Within r²SCAN, KW2N4 [Pmm2] is found to have a net magnetization of 0.00 μB per atom. Within r2SCAN+D4, Li₄Ag₂PoTe₂ [#164] is found to have a net magnetization of 0.00 μB per atom. Within r²SCAN, Sr₃FeVReO₉ [#164] is found to have a calculated density of 6.50 g/cm3, an energy relative to competing phases of 41 meV per atom, a cohesive energy of 5.81 eV/atom and a N(EF) of 0.28 per eV per atom. Within r²SCAN, Y₅Os₂Si [#140] is found to have a calculated density of 7.18 g/cm3, an energy relative to competing phases of 57 meV per atom, a cohesive energy of 5.57 eV/atom and a N(EF) of 0.68 per eV per atom. Li2Pd2H3 [P4/mmm] was studied in GGA-PBEsol, where its rigidity modulus equals 48 GPa and its Young's modulus (Y) equals 125 GPa. Within Boltzmann equation in PET-MAD, on a structure that the potential relaxed and DFT didn't, MgTiSb2O8 [P2] (temperature: 300, grain: 20) is found to have an average lattice thermal conductivity at room temperature for a grain size of 20 nm (BTE, machine-learning potential) of 4.02 W m⁻¹ K⁻¹. Within r²SCAN, the (0001) face of AlB2-type lutetium diboride is found to have an electron work function of 3.34 eV. MgHf2N3 [Immm] was studied in r²SCAN, where its E_f equals -1.76 eV/atom. ordered Mg₀.₅Hg₀.₅S [#115] was studied in r²SCAN, where its rigidity modulus equals 17 GPa and its Young's modulus (Y) equals 47 GPa. Zn₃MoO₄ [#115] (temperature: 300) was studied in Boltzmann equation in r2SCAN+U, where its mean relative phonon linewidth at room temperature (BTE, r2SCAN+U) equals 0.88 % and its κC/(κP + κC) at room temperature (r2SCAN+U phonon BTE) equals 2.39 %. Within r2SCAN's bands fitted to HSE06's (with spin-orbit coupling), Sr₂PtAs₂ [#36] (temperature: 600, bands: hse06, carriers: holes, doping: 19) is found to have an E_CBM − E_VBM of the bands used (HSE06+SOC) of 1.07 eV. Within r²SCAN, the (110) face of RbHg₂GaO₄ [#86] is found to have a surface energy per unit area of 0.12 J/m^2.